{"compound": "(11-20) ferroelectric LiO3Ta surface", "space_group": "R3c", "system": "10.4 Å thick film", "method": "PBE", "surface formation energy [J m-2]": 1.1}
{"compound": "AlAs5Ga5P", "space_group": "Pm", "method": "PBE", "lattice constant a [Å]": 6.991, "b [Å]": 4.036, "length of lattice vector c [Å]": 9.874}
{"compound": "(111) antifluorite Br6K2Pt surface", "system": "12.2 Å thick film", "method": "HSE06@PBE", "conduction band minimum below the vacuum level [eV]": 4.7}
{"compound": "AgInS2", "space_group": "Pna21", "system": "(010) surface, 4.1 Å film", "experiment": "bulk AgInS2 (orthorhombic, Pna21): band gap 1.96 eV (single crystal)", "method": "r2SCAN", "theoretical energy gap [eV]": 2.3}
{"compound": "(11-20) BaBiCd2Sb surface", "space_group": "P3m1", "system": "7.4 Å thick film", "method": "PBE", "conduction band minimum below the vacuum level [eV]": 3.4}
{"compound": "Hf3O8Zr", "space_group": "Cmmm", "method": "r2SCAN+D3(BJ)-ATM", "theoretical energy gap [eV]": 4.3}
{"compound": "(11-20) C3NbTaTi surface", "space_group": "P3m1", "system": "6.2 Å thick film", "method": "r2SCAN", "surface formation energy [J m-2]": 3.6}
{"compound": "GeBiSbTe4", "space_group": "R3m", "system": "sheet, 1 layer", "method": "rev-vdW-DF2", "remark": "doubtful", "conduction band minimum below the vacuum level [eV]": 5.0}
{"compound": "(100) beta-NaFeO2-type GeN2Zn surface", "system": "5.5 Å thick film", "method": "PBE", "surface formation energy [J m-2]": 1.3}
{"compound": "Al2GaInSb4", "space_group": "Pmm2", "method": "PBE", "heat of formation [eV per atom]": -0.1}
{"compound": "InN4Sc2Y", "space_group": "I-4m2", "system": "neutral missing Sc atom (v(Sc)) (site 1 of 2), 40-atom simulation cell, -0.75% equibiaxial strain parallel to (001)", "method": "HSE06", "remark": "doubtful", "total spin moment ms of the cell [Bohr magnetons]": 0.251, "highest spin moment of any atom [Bohr magnetons]": 0.317}
{"compound": "Mg2SO", "space_group": "I-42d", "method": "LDA", "harmonic mean of the directional hole effective masses [mₑ]": 0.934, "formation energy referenced to the P42/mnm phases of MgO and MgS [meV/atom]": 134.7}
{"compound": "(100) GeSi surface", "space_group": "I-4m2", "system": "5.9 Å slab, dangling bonds saturated with H", "method": "PBEsol", "film thickness t between the outermost non-hydrogen atom centers [Å]": 3.913, "d_min (non-H atoms only) [Å]": 2.347}
{"compound": "WSeTe", "space_group": "R3m", "system": "sheet, 2 layers", "method": "PBE+D3(BJ)", "remark": "doubtful", "valence band maximum below the vacuum level [eV]": 4.1}
{"compound": "HfO4Ti", "space_group": "Pmc21", "system": "neutral missing O atom (v(O)) (next to 2 Ti), 24-atom host supercell", "experiment": "HfO4Ti (orthorhombic, Pbcn): optical gap 3.42 eV (film, annealed, indirect allowed transition, XPS Hf:Ti 0.38:0.62, optical absorption)", "method": "HSE06", "theoretical largest Eg near the Fermi energy [eV]": 3.125, "theoretical E_gap (HOMO-LUMO) [eV]": 1.464}
{"compound": "Nb5Sb6Ta", "space_group": "Cm", "system": "Si-for-Sb substitution (Si(Sb)) (site 1 of 6), 16.7% Si doping", "method": "r2SCAN", "lattice constant a [Å]": 12.75, "b [Å]": 3.639, "length of lattice vector c [Å]": 11.08, "average distance from the dopant site to its 6 nearest neighbors [Å]": 2.614, "change in average atomic volume [%]": -3.471}
{"compound": "W3Mo2", "space_group": "Fmmm", "system": "(010) surface, 4.5 Å film", "method": "PBEsol", "average DOS within approximately ±0.2 eV of the Fermi level [states/eV per atom]": 0.924}
{"compound": "ThTl3", "system": "film with its surfaces parallel to the (111) planes, slab thickness of about 11 Å", "method": "PBEsol", "remark": "doubtful", "average DOS within approximately ±0.2 eV of the Fermi level [states/eV per atom]": 0.436}
{"compound": "AsGa4P3", "space_group": "Amm2", "experiment": "GaP0.75As0.25 (alloy, F-43m): band gap 2.12 eV (300 K, indirect, single-crystal epitaxial film, optical measurement)", "method": "vdW-DF-cx", "theoretical energy gap [eV]": 1.2}
{"compound": "STeW", "space_group": "P3m1", "system": "neutral interstitial Te (Te(i)), 36-site supercell, all Δμ = 0 relative to the elemental phases", "method": "PBE", "remark": "doubtful: it includes the strain energy of another functional's geometry", "E_form [eV]": 3.4}
{"compound": "(001) Ag2Ni3Sn2 surface", "space_group": "C2/m", "system": "5.1 Å thick film", "method": "PBE", "theoretical energy gap [eV]": 0.0}
{"compound": "(010) MoW surface", "space_group": "Cmmm", "system": "6.7 Å thick film", "method": "r2SCAN+rVV10", "WF [eV]": 4.9}
{"compound": "ClNTi2", "space_group": "P-6m2", "method": "PBE", "average DOS within approximately ±0.4 eV of the Fermi level [states/eV per atom]": 0.597}
{"compound": "C2Hf5N3", "space_group": "C2/m", "system": "P-for-N substitution (P(N)) (site 2 of 2), 1 in every 9 substituted", "method": "PBEsol", "remark": "doubtful: it includes the strain energy of another functional's geometry", "substitutional energy [eV]": 3.4}